{"formula": "ordered Mg0.6Zn0.4O", "sg": "#12", "case": "neutral O monovacancy (V_O) (next to 3 Mg and 3 Zn), 30-atom supercell", "xc": "PBE", "mean outward shift of the defect site's first shell of neighbours [Å]": -0.057, "largest shift of a host atom [Å]": 0.279}
{"formula": "InAl3P2Sb2", "sg": "#1", "case": "neutral P on the Sb site (P_Sb) (next to 4 Al), 32-atom supercell", "xc": "PBE", "mean outward shift of the defect site's first shell of neighbours [Å]": -0.211, "largest shift of a host atom [Å]": 0.234}
{"formula": "TiNbH4", "sg": "R-3m", "case": "neutral Nb-on-Ti antisite, 24-atom cell", "xc": "PBEsol", "mean outward shift of the defect site's first shell of neighbours [Å]": 0.033, "largest shift of a host atom [Å]": 0.039}
{"formula": "Mo3ReTe8", "sg": "Pmm2", "case": "neutral Mo vacancy (site 3 of 3), 24-atom cell", "xc": "r2SCAN+rVV10", "mean outward shift of the defect site's first shell of neighbours [Å]": -0.070, "largest shift of a host atom [Å]": 0.230}